Simulation summary

Crystal	Space group	Case	Theory	Remark	Result
SiHCl$_3$ on an otherwise clean Ti(0001) surface	-	intact molecule, surface coverage 0.84 nm^-2	r2SCAN+rVV10	this method missed its lab check; the slab's magnetism is unchecked; the slab's magnetism is probably much exaggerated; at best metastable, as a reacted form is lower in r2SCAN+rVV10	adsorption energy (negative if bound) -0.48 eV
germanium Ge-Ge bond oxidation (aqueous, oxidizer H$_2$O$_2$, cluster model Ge(GeH$_3$)$_2$(OH)-GeH$_3$)	-	one-step oxidation pathway at c$_{etchant}$ = 1 M, model with 3 additional explicit H₂O	B3LYP-D4/C-PCM	this method missed its lab check; ωB97M-V's barriers for Ge and SiGe are far above those from measured etch rates	Gibbs energy rise at 25 °C (between the two points that set ωB97M-V's barrier) 139.8 kJ/mol
4H-SiC	-	C monovacancy next to Si-site vanadium, hexagonal (h) C site and quasicubic (k) Si site, spin moment 0 μB (q = -1) and 1 μB (q = -2), metastable at q = -1	HISS	may be a broken-symmetry spin state; such values missed their lab check	vertical emission energy if radiative (electron capture at charge -1) 0.55 eV; vertical photoionization energy (electron release from charge -2) 1.59 eV; vertical emission energy if radiative (hole capture at charge -2) 2.09 eV; vertical photoionization energy (hole release from charge -1) 3.13 eV
reaction 3/4 Pt(s) + N2O(g) → 1/4 Pt3O4(s) + N2(g)	-	-	r2SCAN+rVV10//rev-vdW-DF2	not checked against measurements	electronic reaction energy -1.43 eV; reaction free energy with each gas at 1 bar (200 °C) -1.39 eV; reaction free energy with each gas at 1 bar (300 °C) -1.37 eV; reaction free energy with each gas at 1 bar (400 °C) -1.36 eV
β-Si3N4(0001) with 6.0 NH2 and 6.0 NH per nm²	-	reaction N-H* + VO(OiPr)3 → N-VO(OiPr)2* + iPrOH (first ligand exchange), 1.50 nm² cell	r2SCAN+rVV10	-	Bader charge of the reacting H atom at the transition state 0.56 e; Bader charge of the reacting V atom at the transition state 2.23 e; Bader charge of the reacting O atom at the transition state -1.19 e
hcp Co	P63/mmc	Re migration by the vacancy mechanism, path: the lowest for long-range travel, on Co's site, paired with a vacancy of Co	PBEsol	a rival form or path lies close; the same calculation in RPBE missed its lab check	migration volume (positive if pressure raises the barrier) 2.0 Å³; slope of the migration barrier with tensile biaxial strain in the (001) plane -31 meV/%; slope of the migration barrier with tensile strain under uniaxial stress along [100] (minimum over orientations) -40 meV/%; slope of the migration barrier with tensile strain under uniaxial stress along [100] (maximum over orientations) 52 meV/%
non-crystalline In–Ga–Zn oxide with [In]:[Ga]:[Zn] = 1:1:2	-	O atom (bonded to 1 In and 3 Zn; 3.68 Å from the defect) at an O vacancy with one H 2.1 Å away (charge -1; as H on metal; the missing O was bonded to 2 Ga and 1 Zn; the metals nearest to the vacant site are Ga at 1.4 Å, Ga at 1.4 Å, Zn at 2.1 Å, In at 3.1 Å and Zn at 3.1 Å)	r2SCAN	not checked against measurements; a learned potential made the glass; metals trap two of the electrons, and in HSE06 such forms are almost never as stable as charge +1; without the cell's charged background, about 0.2 eV higher per unit of positive charge; with the core hole its sign may differ	initial-state O 1s binding-energy shift (relative to its element's mean in the defect-free film) 0.08 eV; initial-state O 1s binding-energy shift (relative to the same atom without the defect) 0.07 eV
GaN	-	S–Ca complex ($\mathrm{S_{N}}$–$\mathrm{Ca_{Ga}}$), charge +1, spin 1/2, about Cs symmetry, nucleus: Ca with 4 N at 2.18 to 2.53 Å and 1 S at 2.53 Å, part of the defect, 2.22 Å from the atom with the most spin	DD-PBE0 on HSE06 geometries	-	quadrupole coupling eQVzz/h of ⁴³Ca 3.60 MHz; net spin on the atom (in its Voronoi cell) 0.039 electrons
interstitial fluorine in the subsurface region of stepped Ir(211)	-	1.4 fluorine atoms per nm², in the most stable of the sites lying up to 2.15 Å under the surface	RPBE on rescaled rev-vdW-DF2 geometries	the same calculation in rev-vdW-DF2 missed its lab check on pure metals; a host atom moved far off its site; metastable, as a structure with a displaced host atom lies lower	absorption energy (F taken from gaseous HF minus ½ H2, negative if exothermic) 4.99 eV; energy relative to F on the surface 5.17 eV
bare monoclinic-phase ZrO$_2$ ($\bar{1}$11) substrate	-	surface Zr atom (bonded to 6 O, and to Cl of the adsorbate; 1.3 Å below the adsorbate-free surface's top heavy atom; one of 3 alike) beside reacted SiMe2Cl2 (split into C2H6ClSi (on O and Zr) and Cl (on Zr)), coverage 0.75 × 10¹⁴ cm⁻²	r2SCAN+rVV10	other products may be lower	shortest bond length Zr-O 2.06 Å; longest bond length Zr-O 2.21 Å; bond length Zr-Cl (to the adsorbate) 2.64 Å
a-InGaZnO$_4$ (6.9 OH/nm²)	-	band of the Ga-C stretch of CH3 bonded to Ga (one mode per cell) at the reacting site after the step O-GaMe2* + H2O → O-GaMe(OH)* + CH4 (earlier: GaMe3 binds at O-H and loses Me as CH4), A$_{cell}$ = 1.2 nm²	r2SCAN+rVV10	not checked against measurements; one small patch, and a learned potential made the glass; the product may have lower forms	infrared intensity (per cell, field normal to the surface) 20 km/mol
interstitial H near the interface of Hf0.5Zr0.5O2/SiO2 on Si(001)	-	3.1 Å into the amorphous Hf0.5Zr0.5O2 from interface 2, the first interface of SiO2 with Hf0.5Zr0.5O2, bonded to 1 O at charge +1, bonded to 2 Hf + 1 Zr at charge -1	HSE06	one site in one model; one charge is only metastable; the glass itself may hold the carrier; the H stays a proton, with its electrons on the stack's own atoms; this method missed its lab check	transition level above valence band of Si (+1/0) 1.56 eV; transition level below conduction band of Si (+1/0) -0.43 eV; transition level above valence band of amorphous SiO2 (+1/0) 5.03 eV; transition level below conduction band of amorphous SiO2 (+1/0) 2.44 eV; transition level above valence band of amorphous Hf0.5Zr0.5O2 (+1/0) 4.71 eV; transition level below conduction band of amorphous Hf0.5Zr0.5O2 (+1/0) 0.60 eV
first TS for cleaving the Si-N bond of a Si(NH$_2$)(OH)$_2$-NH$_2$ silicon nitride cluster with HF in the presence of HCl, in aqueous solution	-	3 further explicit waters, etchant at 1 mol/L, its parts already together, associative path; at this point: Si-F forms and H transfer	ωB97M-V/SMD//B3LYP-D4	-	Si-N Wiberg bond order (bond to the leaving group) 0.52; intrinsic atomic orbital charge on the central Si 1.86 e; intrinsic atomic orbital charge on the leaving N -0.79 e; Si-F Wiberg bond order (forming bond) 0.19
ruthenium thermal ALD on the Ru(0001) surface by alternating Ru(CO)$_5$ and CH$_3$CH(CH$_3$)OH pulses	-	doses: 10 Pa for 2 s then 100 Pa for 10 s, with 5 s purges	a mean-field microkinetic model on r2SCAN+rVV10//rev-vdW-DF2 (worse than guessing on published processes)	this model missed its lab check; the model has no sink for the precursor's carbon, so any that stays limits growth; unlimited, CVD-like growth from an endless supply of gas, with solid C favoured	net Ru growth per cycle (100 °C) 0.16 atoms/nm²; net Ru growth per cycle (200 °C) 55 atoms/nm²; net Ru growth per cycle (300 °C) 16000 atoms/nm²
bare Ge(100), with buckled dimers (p(2×2))	-	Cl atom (bonded to Ta, and to Ge of the surface) of intact adsorbed TaCl5, coverage 0.78 per nm²	r2SCAN ΔSCF on r2SCAN+rVV10 geometries	its lab check passed, but had no case like this	core-level Cl 2p3/2 binding energy (from the vacuum level of the adsorbate-free surface, calibrated to one measured line) 203.66 eV
aqueous conversion of [GeCl(OH)(H2O)2] (seesaw, singlet) to [GeCl(OH)(H2O)] (trigonal pyramidal, singlet)	-	balanced with H2O(l)	PBE0-D3(BJ)/SMD//B3LYP-D4 with no outer waters	not checked against measurements	standard Gibbs energy change at 25 °C -15.0 kJ/mol
W	Im$\bar{3}$m, no. 229	K diffusing by the vacancy mechanism, on the W sublattice, in a pair with one W vacancy	RPBE on r2SCAN geometries	the same calculation in r2SCAN missed its lab check on differences between solutes	activation energy of diffusion with equilibrium vacancies 4.25 eV; activation energy of diffusion at a fixed vacancy concentration 1.01 eV
bare Rh(111)	-	band of the skeletal bend at B bonded to two F and two Rh (mixed with the symmetric B-F stretch of F bonded to B; the higher in wavenumber of 2 such; one mode per cell) at the reacting site before the step F* + BF2* → BF3 (earlier: BF3 dissociates at its bond to F), 1.0 nm² cell	r2SCAN+rVV10	-	share of the named motion in the band 67 %
the reaction Si2H6* + I* → SiH3SiH2* + HI* on Si-terminated TiSi(210) (axes b < c < a)	-	-	harmonic transition-state theory on RPBE//rev-vdW-DF2	an adsorbate has partly split; only an estimate, as no saddle converged	log10 of the forward rate constant in s⁻¹ (200 °C, per site at unit coverages) 0.2; log10 of the forward rate constant in s⁻¹ (300 °C, per site at unit coverages) 2.6; log10 of the forward rate constant in s⁻¹ (400 °C, per site at unit coverages) 4.3
amorphous In-Ga-Zn oxide (In:Ga:Zn = 3:1:2)	-	O atom (bonded to 2 In and 2 Zn; 2.96 Å from the defect) at an O vacancy (charge 0; the missing O was bonded to 2 In, 1 Ga and 1 Zn; nearest metals In at 1.7 Å, Ga at 1.8 Å, In at 2.7 Å, Zn at 2.7 Å and Ga at 3.6 Å)	r2SCAN	not checked against measurements; a learned potential made the glass; with the core hole its sign may differ	initial-state O 1s binding-energy shift (relative to its element's mean in the defect-free film) -0.40 eV; initial-state O 1s binding-energy shift (relative to the same atom without the defect) -0.14 eV
(La, V):HfO$_2$, antipolar orthorhombic Pbca, La/(all cations) = 9.38%, V/(all cations) = 9.38%	-	no applied stress, one SQS realization with cell contents Hf$_{26}$La$_3$V$_3$O$_{64}$	HSE06 on r2SCAN+rVV10 geometries	not checked against measurements; the polar phase is strongly distorted	highest filled level relative to the polar Pca21 phase's (aligned at the anions) 0.40 eV; lowest empty level relative to the polar Pca21 phase's (aligned at the anions) -0.46 eV
CaF2	Fm-3m	Nb on Ca's site, with the pure elements as reservoirs	rev-vdW-DF2 with HSE06 band edges	not checked against measurements	formation energy with Fermi level in mid gap 4.31 eV; most stable charge with Fermi level in mid gap 1 e
o-phase Hf$_{0.5}$Zr$_{0.5}$O$_2$ with W(001) top and bottom electrodes and 6.0 added O per nm²	-	Zr atom (bonded to 6 O at 2.03 to 2.25 Å and 1 F at 2.09 Å; bonded to the added F; 3.2 Å into the orthorhombic Hf0.5Zr0.5O2 from the electrode's outer plane that the polarization points towards) at interstitial F (2.5 Å into the orthorhombic Hf0.5Zr0.5O2 from the electrode's outer plane that the polarization points towards) in a stack	LAK ΔSCF on r2SCAN geometries	atoms' shifts narrowly missed their lab check; one small model of the interface; the stack has a lower, rebuilt form; includes a wider rearrangement of the stack; without the defect, a final state screened by an electron from the metal, up to 1 eV under the poorly screened one; a final state screened by an electron from the metal, up to 1 eV under the poorly screened one	core-level Zr 3d binding-energy shift (relative to the same atom without the defect) 0.18 eV
α-quartz SiO$_2$	P3$_2$21, no. 154	S–S complex ($\mathrm{S_{O}}$–$\mathrm{S_{O}}$), charge +1, spin 1/2, about C2 symmetry, nucleus: Si with 3 O at 1.59 to 1.60 Å and 1 S at 2.13 Å, 2.13 Å from the atom with the most spin, mean of 2 alike	DD-PBE0 on HSE06 geometries	-	net spin on the atom (in its Voronoi cell) -0.001 electrons